According to PBE+D3(BJ), orthorhombic CdHg3I5Br3 (No. 25) has an average nearest-neighbor distance around Br (CN = 2) of 2.690 angstrom.
According to PBEsol, silicon-site bismuth (site 2 of 5) in rhombohedral Si5CGe4 (No. 160) (1 of 15 replaced) has a unit cell dimension a of 3.812 angstrom, a c of 46.68 angstrom, a mean distance between the dopant and its 4 nearest neighbours of 2.661 angstrom and a relative change in volume per atom of 3.193 %.
According to PBE, a neutral vacant aluminum site (site 2 of 3) in tetragonal GaAl6BP8 (No. 111) (32-atom simulation cell) (remark: doubtful: the moment doesn't fit the electron count, so bands are partly filled on this k-mesh) has a total spin magnetic moment of the cell of 0.876 μB and a maximum local spin moment of 0.072 μB.
According to PBEsol, aluminum-site gallium in AlN (1 of 24 replaced) (remark: doubtful: it includes the strain energy of another functional's geometry) has a substitutional energy of 1.79 eV.